compound; symmetry; system; functional; remark; result; expt.
Ga₂In₂PSb₃; R3m, #160; -; r²SCAN; -; "cell length a 4.368 Å; c-axis lattice parameter 42.94 Å; density ρ 5.375 g/cm^3; average nearest-neighbor distance ⟨d_NN⟩ 2.608 Å"; -
Sc2RuGa; P4/mmm; at 1.5 GPa; r²SCAN; -; "cell length a 3.282 Å; c-axis lattice parameter 6.424 Å; density ρ 6.256 g/cm^3; average nearest-neighbor distance ⟨d_NN⟩ 2.793 Å; mean distance between the gallium site and the 14 closest atoms 3.045 Å"; -
Sc₆AsPS₄; C2/m, #12; -; r²SCAN; -; "cell length a 19.35 Å; lattice parameter b 3.732 Å; c-axis lattice parameter 6.473 Å; density ρ 3.798 g/cm^3; average nearest-neighbor distance ⟨d_NN⟩ 2.617 Å; β angle of the conventional unit cell 109.5 deg"; -
Ta5Ru; Cmmm; -; r²SCAN; -; "cell length a 4.649 Å; lattice parameter b 13.75 Å; c-axis lattice parameter 3.215 Å; density ρ 16.25 g/cm^3; average nearest-neighbor distance ⟨d_NN⟩ 2.774 Å; minimum distance from Ru to its nearest neighbors 2.742 Å"; -
AlGa₂ScN₄; Cmmm, #65; -; r²SCAN; -; "cell length a 6.030 Å; lattice parameter b 8.473 Å; c-axis lattice parameter 3.021 Å; density ρ 5.754 g/cm^3; average nearest-neighbor distance ⟨d_NN⟩ 2.082 Å; minimum distance from Ga to its nearest neighbors 2.120 Å"; -
MgYCu2; Fm-3m; -; PBEsol; -; "cell length a 6.560 Å; density ρ 5.654 g/cm^3; average nearest-neighbor distance ⟨d_NN⟩ 2.841 Å"; -
B₃P₂Sb; P3m1, #156; -; r²SCAN; -; "cell length a 3.387 Å; c-axis lattice parameter 16.63 Å; density ρ 4.347 g/cm^3; average nearest-neighbor distance ⟨d_NN⟩ 2.010 Å"; -
Cu₂Ge₃S₂Se₃; R3m, #160; under 0.5 GPa pressure; PBEsol; -; "cell length a 3.702 Å; c-axis lattice parameter 45.18 Å; density ρ 6.001 g/cm^3; average nearest-neighbor distance ⟨d_NN⟩ 2.581 Å; mean distance between the copper site and the 6 closest atoms 2.545 Å"; -
BeCN₂; I4̄m2, #119; biaxially strained by +4.5% in the (001) plane; r²SCAN; -; "cell length a 3.105 Å; c-axis lattice parameter 8.446 Å; density ρ 2.000 g/cm^3; average nearest-neighbor distance ⟨d_NN⟩ 1.366 Å; minimum distance from N to its nearest neighbors 1.226 Å; d_max from N to its first coordination shell 1.226 Å"; -
Ta₆C₅; C2/m, #12; biaxially strained by +2% in the (001) plane; r²SCAN; -; "cell length a 5.554 Å; lattice parameter b 9.632 Å; c-axis lattice parameter 5.388 Å; density ρ 14.08 g/cm^3; average nearest-neighbor distance ⟨d_NN⟩ 2.161 Å; minimum distance from C to its nearest neighbors 2.127 Å"; -
strontium aluminate (SrAl₂O₄); C2, #5; -; r²SCAN; -; "cell length a 8.975 Å; lattice parameter b 5.068 Å; c-axis lattice parameter 8.501 Å; density ρ 3.539 g/cm^3; average nearest-neighbor distance ⟨d_NN⟩ 1.858 Å; β angle of the conventional unit cell 93.65 deg"; -
NbTaP₂; Pmm2, #25; biaxially strained by +1.5% in the (010) plane; r²SCAN; -; "cell length a 3.381 Å; lattice parameter b 3.292 Å; c-axis lattice parameter 11.60 Å; density ρ 8.637 g/cm^3; average nearest-neighbor distance ⟨d_NN⟩ 2.547 Å; minimum distance from Ta to its nearest neighbors 2.537 Å"; -
AlInS₂; P1̄, #2; -; PBEsol; -; "cell length a 5.885 Å; lattice parameter b 6.342 Å; c-axis lattice parameter 6.353 Å; density ρ 3.672 g/cm^3; average nearest-neighbor distance ⟨d_NN⟩ 2.431 Å; average distance between Al and its 4 nearest neighbours 2.270 Å"; -
WTaCN; P6̄m2, #187; -; r²SCAN; -; "cell length a 2.932 Å; c-axis lattice parameter 11.48 Å; density ρ 15.19 g/cm^3; average nearest-neighbor distance ⟨d_NN⟩ 2.189 Å"; -
K4Cu4SeS3; Imm2; -1.2% biaxial strain in the (010) plane; HSE06; -; "cell length a 4.004 Å; lattice parameter b 19.23 Å; c-axis lattice parameter 6.944 Å; density ρ 3.639 g/cm^3; average nearest-neighbor distance ⟨d_NN⟩ 2.630 Å; minimum distance from Cu to its nearest neighbors 2.235 Å"; -
ZrAuGa; P-6m2; -; r²SCAN; -; "cell length a 4.344 Å; c-axis lattice parameter 6.795 Å; density ρ 10.71 g/cm^3; average nearest-neighbor distance ⟨d_NN⟩ 2.671 Å"; -
Al3NP2; P-4m2; -; r²SCAN; -; "cell length a 3.626 Å; c-axis lattice parameter 15.02 Å; density ρ 2.638 g/cm^3; average nearest-neighbor distance ⟨d_NN⟩ 2.164 Å; minimum distance from N to its nearest neighbors 2.014 Å; d_max from N to its first coordination shell 2.019 Å"; -
FeGaLa₂O₆; R3̄, #148; -; r²SCAN; not the ground state; "cell length a 5.568 Å; c-axis lattice parameter 13.40 Å; density ρ 6.914 g/cm^3; average nearest-neighbor distance ⟨d_NN⟩ 2.067 Å"; -
In₄CuNi; P4/mmm, #123; under 3 GPa pressure; r²SCAN; -; "cell length a 4.341 Å; c-axis lattice parameter 6.179 Å; density ρ 8.292 g/cm^3; average nearest-neighbor distance ⟨d_NN⟩ 2.650 Å; minimum distance from Cu to its nearest neighbors 2.686 Å; d_max from Cu to its first coordination shell 2.686 Å"; -
AlAgScLi; I4̄m2, #119; -; r²SCAN; -; "cell length a 4.566 Å; c-axis lattice parameter 6.457 Å; density ρ 4.606 g/cm^3; average nearest-neighbor distance ⟨d_NN⟩ 2.796 Å; average distance between Al and its 8 nearest neighbours 2.796 Å"; -
wurtzite MgTe; P63mc; -; r²SCAN; -; "cell length a 4.573 Å; c-axis lattice parameter 7.450 Å; density ρ 3.739 g/cm^3; average nearest-neighbor distance ⟨d_NN⟩ 2.797 Å; average distance between Te and its 4 nearest neighbours 2.798 Å"; a = 4.52, c = 7.33 Å (wurtzite), density 3.86 g/cm³ (wurtzite, calculated (X-ray) density)
cristobalite-type aluminum phosphate; I4̄, #82; biaxially strained by -3% in the (001) plane; HSE06; -; "cell length a 4.935 Å; c-axis lattice parameter 7.505 Å; density ρ 2.216 g/cm^3; average nearest-neighbor distance ⟨d_NN⟩ 1.555 Å; minimum distance from P to its nearest neighbors 1.519 Å; d_max from P to its first coordination shell 1.519 Å"; unstrained AlPO4 (phase not stated): density 2.56 g/cm³ (296 K)
PbAgBr₃; Pm, #6; -; r²SCAN; -; "cell length a 6.018 Å; lattice parameter b 4.449 Å; c-axis lattice parameter 7.491 Å; density ρ 4.987 g/cm^3; average nearest-neighbor distance ⟨d_NN⟩ 2.823 Å; β angle of the conventional unit cell 112.9 deg"; -
Pd₃S; Cmcm, #63; -; PBEsol; -; "cell length a 7.322 Å; lattice parameter b 5.340 Å; c-axis lattice parameter 6.201 Å; density ρ 9.623 g/cm^3; average nearest-neighbor distance ⟨d_NN⟩ 2.301 Å"; Pd3S (orthorhombic high-temperature phase, Ama2): density 9.58 g/cm³ (quenched, direct density measurement)